Calculated properties

According to transition-state theory on optB88-vdW//r2SCAN+rVV10 (no better than guessing on published processes), the initial uptake of MoO2Cl2 with no inhibitor on bare Rh(111) surface relative to amorphous HfO₂ with 6.7 OH nm⁻² (precursor partial pressure 10 Pa) (remark: r2SCAN+rVV10 missed its lab check on sticking probabilities; first steps on ideal surfaces, not a film's selectivity; one patch of a glass that a learned potential made; this approach missed its lab check on selectivity; uptake on Rh(111) may be too high) has a log10[uptake rate on Rh(111) / uptake rate on HfO₂] at 250 °C of 0.0 and a log10[uptake rate on Rh(111) / uptake rate on HfO₂] at 400 °C of 0.0.